At the r2SCAN level, tetragonal MgGa2SnN4 (magnesium gallium tin nitride) (space group I-4) (elements: metals) shows a lowest antisite pair formation energy of 0.35 eV.

At the r2SCAN level, cubic MoZn intermetallic (space group Fd-3m) shows a lowest antisite pair formation energy of 1.45 eV.

At the r2SCAN level, tetragonal Fe5B3 (iron boride) (space group I4/mcm) (remark: another defect is cheaper) shows a lowest antisite pair formation energy of 3.70 eV.

At the r2SCAN+rVV10 level, tetragonal CaNd2Te4 (calcium neodymium telluride) (space group I-42d) shows a lowest antisite pair formation energy of 0.05 eV.

According to r2SCAN, SrMnGe (space group P4/nmm) has a lowest antisite pair formation energy of 3.37 eV.

At the r2SCAN+U level, tetragonal Al2MoO6 (aluminum molybdenum oxide) (space group P4_2/mnm) (elements: metals) shows a lowest antisite pair formation energy of 1.34 eV.

At the r2SCAN level, FeCu3Al6 (space group P3m1) shows a lowest antisite pair formation energy of -0.34 eV.

At the r2SCAN level, MnP-type IrSi (space group Pnma) shows a lowest antisite pair formation energy of 3.43 eV.

At the r2SCAN level, orthorhombic Cu2GeSe2S (space group Imm2) shows a lowest antisite pair formation energy of 1.00 eV.

According to r2SCAN+rVV10, orthorhombic Ho4OsGe (holmium osmium germanide) (space group Pnma) (elements: metals) has a lowest antisite pair formation energy of 0.98 eV.

At the r2SCAN level, La2Pd5Cu5 (space group Pmmm) shows a lowest antisite pair formation energy of 0.02 eV.

At the r2SCAN level, hexagonal CoSn intermetallic (space group P6_3/mmc) (elements: metals) shows a lowest antisite pair formation energy of 2.34 eV.

According to r2SCAN, triclinic Mn5Ge (manganese germanide) (space group P-1) (elements: metals) has a lowest antisite pair formation energy of -0.08 eV.

At the r2SCAN level, cubic Y3MgN (yttrium magnesium nitride) (space group Pm-3m) shows a lowest antisite pair formation energy of 2.62 eV.

At the HSE06 level, tetragonal CuAl3As2Te2 (space group P-4m2) (elements: metals) shows a lowest antisite pair formation energy of 0.98 eV.

At the r2SCAN level, tetragonal TiW8 intermetallic (space group I4/mmm) shows a lowest antisite pair formation energy of -0.14 eV.

According to r2SCAN, Ca2AuN (space group Cmcm) (remark: another defect is cheaper) has a lowest antisite pair formation energy of 2.79 eV.

At the r2SCAN level, trigonal CaAl2Si2 (calcium aluminum silicide) (space group P-3m1) shows a lowest antisite pair formation energy of 1.84 eV.

According to r2SCAN, CsCl-type DyMg has a lowest antisite pair formation energy of 0.86 eV.

At the r2SCAN level, Tb2CoAl4Ge2 (space group I4/mmm) shows a lowest antisite pair formation energy of 1.38 eV.

At the r2SCAN level, Gd3Co4Ge4 (space group Immm) (elements: metals) shows a lowest antisite pair formation energy of 1.63 eV.

According to r2SCAN, cubic MnNi4Al3 intermetallic (space group Im-3m) (elements: metals) has a lowest antisite pair formation energy of 0.02 eV.

According to r2SCAN, tetragonal Y2Mn3RuGe4 (yttrium manganese ruthenium germanide) (space group P-4m2) has a lowest antisite pair formation energy of 0.09 eV.

According to r2SCAN, rhombohedral Fe3Ga2 intermetallic (space group R-3m) has a lowest antisite pair formation energy of 1.08 eV.